{"compound": "G-phase Pd₁₆Zr₆Si₇", "system": "palladium interstitial (Pdᵢ)", "method": "r²SCAN", "Pd binding energy (one added atom) [eV]": 0.34, "relaxation volume of one Pd interstitial [Å^3]": 12.4, "net cell magnetic moment change ΔM for one added Pd atom [μB]": 0.00}